Zr₃Nb₃Ir₂ (R32) | DFT-r2SCAN | ρ_ph(300 K) in the ab plane 37.91 μΩ-cm | phonon-limited resistivity along the c axis at room temperature 37.64 μΩ-cm | electron-phonon interaction constant lambda 0.448 | mean free path of electrons at room temperature 3.900 nm
Ca₂PdAgP₂ (P6̄m2), constrained to the Ca₂PdCuP₂ lattice | DFT-PBEsol | ρ_ph(300 K) in the ab plane 9.331 μΩ-cm | electron-phonon interaction constant lambda 0.230 | mean free path of electrons at room temperature 20.27 nm
LaPdIrGe₂ (I4̄m2), constrained to the LaCoIrGe₂ lattice | DFT-PBEsol | ρ_ph(300 K) in the ab plane 52.62 μΩ-cm | phonon-limited resistivity along the c axis at room temperature 34.22 μΩ-cm | electron-phonon interaction constant lambda 0.589 | mean free path of electrons at room temperature 4.061 nm
Mg₂Pd₃Sb (P3̄m1) | DFT-r2SCAN | ρ_ph(300 K) in the ab plane 17.78 μΩ-cm | phonon-limited resistivity along the c axis at room temperature 16.81 μΩ-cm | electron-phonon interaction constant lambda 0.481 | mean free path of electrons at room temperature 7.690 nm
AgCu (R3̄m) | DFT-r2SCAN | ρ_ph(300 K) in the ab plane 2.796 μΩ-cm | phonon-limited resistivity along the c axis at room temperature 3.226 μΩ-cm | electron-phonon interaction constant lambda 0.217 | mean free path of electrons at room temperature 27.75 nm
LaCdZnAl₂ (I4̄m2) | DFT-r2SCAN | ρ_ph(300 K) in the ab plane 13.37 μΩ-cm | phonon-limited resistivity along the c axis at room temperature 16.88 μΩ-cm | electron-phonon interaction constant lambda 0.256 | mean free path of electrons at room temperature 14.53 nm
epsilon-Fe2N-type V₂C | DFT-r2SCAN | ρ_ph(300 K) in the ab plane 43.02 μΩ-cm | phonon-limited resistivity along the c axis at room temperature 28.28 μΩ-cm | electron-phonon interaction constant lambda 0.280 | mean free path of electrons at room temperature 5.140 nm
Mo2Ir (I4/mmm) | DFT-r2SCAN | ρ_ph(300 K) in the ab plane 9.926 μΩ-cm | phonon-limited resistivity along the c axis at room temperature 16.66 μΩ-cm | electron-phonon interaction constant lambda 0.416 | mean free path of electrons at room temperature 9.325 nm
V₃W (P4/mmm) | DFT-PBEsol | ρ_ph(300 K) in the ab plane 14.76 μΩ-cm | phonon-limited resistivity along the c axis at room temperature 14.20 μΩ-cm | electron-phonon interaction constant lambda 0.805 | mean free path of electrons at room temperature 3.483 nm
YHfGe (P4/nmm) | DFT-r2SCAN | ρ_ph(300 K) in the ab plane 39.87 μΩ-cm | phonon-limited resistivity along the c axis at room temperature 143.7 μΩ-cm | electron-phonon interaction constant lambda 0.371 | mean free path of electrons at room temperature 4.522 nm
Ti₂N (P3̄m1), constrained to the Hf₂N lattice | DFT-r2SCAN (remark: doubtful: a control may not isolate what it is meant to, or may not be quite as described) | ρ_ph(300 K) in the ab plane 89.69 μΩ-cm | phonon-limited resistivity along the c axis at room temperature 66.74 μΩ-cm
TaV2N3 (P63mc) | DFT-PBEsol (remark: doubtful) | ρ_ph(300 K) in the ab plane 122.5 μΩ-cm | phonon-limited resistivity along the c axis at room temperature 199.8 μΩ-cm | electron-phonon interaction constant lambda 0.574 | mean free path of electrons at room temperature 2.330 nm
Pt₃Li₂ (P3̄m1), constrained to the Pt₃Ag₂ lattice | DFT-PBEsol | ρ_ph(300 K) in the ab plane 5.999 μΩ-cm | phonon-limited resistivity along the c axis at room temperature 390.6 μΩ-cm | electron-phonon interaction constant lambda 0.365 | mean free path of electrons at room temperature 13.79 nm
Ti₃N₂ (R3m), constrained to the Hf₃N₂ lattice | DFT-PBEsol (remark: doubtful) | ρ_ph(300 K) in the ab plane 239.6 μΩ-cm | phonon-limited resistivity along the c axis at room temperature 288.9 μΩ-cm | electron-phonon interaction constant lambda 1.332 | mean free path of electrons at room temperature 0.957 nm
Nb4ZnC2S (P-6m2) | DFT-r2SCAN | ρ_ph(300 K) in the ab plane 50.47 μΩ-cm | phonon-limited resistivity along the c axis at room temperature 64.92 μΩ-cm | electron-phonon interaction constant lambda 0.754 | mean free path of electrons at room temperature 2.949 nm
SrCa3Ga2 (P4mm) | DFT-r2SCAN | ρ_ph(300 K) in the ab plane 31.41 μΩ-cm | phonon-limited resistivity along the c axis at room temperature 36.28 μΩ-cm | electron-phonon interaction constant lambda 0.423 | mean free path of electrons at room temperature 7.627 nm
CaZrGa (P4/nmm) | DFT-r2SCAN | ρ_ph(300 K) in the ab plane 38.75 μΩ-cm | phonon-limited resistivity along the c axis at room temperature 294.8 μΩ-cm | electron-phonon interaction constant lambda 0.433 | mean free path of electrons at room temperature 3.994 nm
ZrCu₂Ga (P6₃/mmc), constrained to the ZrCu₂Sn lattice | DFT-r2SCAN | ρ_ph(300 K) in the ab plane 50.79 μΩ-cm | phonon-limited resistivity along the c axis at room temperature 87.44 μΩ-cm | electron-phonon interaction constant lambda 0.619 | mean free path of electrons at room temperature 3.128 nm
Sr₃CaLi₂ (P4/mmm), constrained to the Sr₃CaZn₂ lattice | DFT-r2SCAN | ρ_ph(300 K) in the ab plane 23.14 μΩ-cm | phonon-limited resistivity along the c axis at room temperature 28.81 μΩ-cm | electron-phonon interaction constant lambda 0.319 | mean free path of electrons at room temperature 8.728 nm
Cu₅In (R32) | DFT-PBEsol | ρ_ph(300 K) in the ab plane 4.547 μΩ-cm | phonon-limited resistivity along the c axis at room temperature 3.850 μΩ-cm | electron-phonon interaction constant lambda 0.231 | mean free path of electrons at room temperature 21.51 nm
MgLaAgSi2 (I-4m2) | DFT-r2SCAN | ρ_ph(300 K) in the ab plane 47.28 μΩ-cm | phonon-limited resistivity along the c axis at room temperature 35.03 μΩ-cm | electron-phonon interaction constant lambda 0.354 | mean free path of electrons at room temperature 6.396 nm
LaPtNiSi (R3m) | DFT-r2SCAN | ρ_ph(300 K) in the ab plane 12.45 μΩ-cm | phonon-limited resistivity along the c axis at room temperature 46.66 μΩ-cm | electron-phonon interaction constant lambda 0.354 | mean free path of electrons at room temperature 8.633 nm
Sc₃S₂ (R3̄m) | DFT-r2SCAN | ρ_ph(300 K) in the ab plane 106.2 μΩ-cm | phonon-limited resistivity along the c axis at room temperature 66.52 μΩ-cm | electron-phonon interaction constant lambda 0.407 | mean free path of electrons at room temperature 2.772 nm
Ca₄SnP (P4/mmm) | DFT-r2SCAN | ρ_ph(300 K) in the ab plane 51.33 μΩ-cm | phonon-limited resistivity along the c axis at room temperature 34.79 μΩ-cm | electron-phonon interaction constant lambda 0.217 | mean free path of electrons at room temperature 8.765 nm
Hf₂Ag (I4/mmm), constrained to the Ti₂Ag lattice | DFT-r2SCAN | ρ_ph(300 K) in the ab plane 19.59 μΩ-cm | phonon-limited resistivity along the c axis at room temperature 13.58 μΩ-cm | electron-phonon interaction constant lambda 0.377 | mean free path of electrons at room temperature 8.611 nm
TiTaN (P4/mmm) | DFT-PBEsol | ρ_ph(300 K) in the ab plane 17.56 μΩ-cm | phonon-limited resistivity along the c axis at room temperature 19.41 μΩ-cm | electron-phonon interaction constant lambda 0.314 | mean free path of electrons at room temperature 8.708 nm
CaZrPt₂ (P4/mmm) | DFT-r2SCAN | ρ_ph(300 K) in the ab plane 16.59 μΩ-cm | phonon-limited resistivity along the c axis at room temperature 24.73 μΩ-cm | electron-phonon interaction constant lambda 0.417 | mean free path of electrons at room temperature 7.182 nm
Y₂Ru₃Ni (R3̄m), constrained to the Sc₂Ru₃Ni lattice | DFT-PBEsol | ρ_ph(300 K) in the ab plane 19.76 μΩ-cm | phonon-limited resistivity along the c axis at room temperature 78.58 μΩ-cm | electron-phonon interaction constant lambda 0.344 | mean free path of electrons at room temperature 7.512 nm
HfZr2 (P-6m2) | DFT-PBEsol | ρ_ph(300 K) in the ab plane 42.03 μΩ-cm | mean free path of electrons at room temperature 3.146 nm
B₃N₂As (P3m1), pressure: 4 GPa | DFT-PBEsol | ρ_ph(300 K) in the ab plane 13.68 μΩ-cm | phonon-limited resistivity along the c axis at room temperature 24.25 μΩ-cm | electron-phonon interaction constant lambda 0.434 | mean free path of electrons at room temperature 11.35 nm
NiAs-type TiAs (P6₃/mmc), pressure: 6 GPa | DFT-r2SCAN | ρ_ph(300 K) in the ab plane 43.73 μΩ-cm | phonon-limited resistivity along the c axis at room temperature 20.19 μΩ-cm | electron-phonon interaction constant lambda 0.330 | mean free path of electrons at room temperature 4.274 nm
YAu₂Al₃ (P6/mmm) | DFT-r2SCAN | ρ_ph(300 K) in the ab plane 15.43 μΩ-cm | phonon-limited resistivity along the c axis at room temperature 13.58 μΩ-cm | electron-phonon interaction constant lambda 0.402 | mean free path of electrons at room temperature 12.07 nm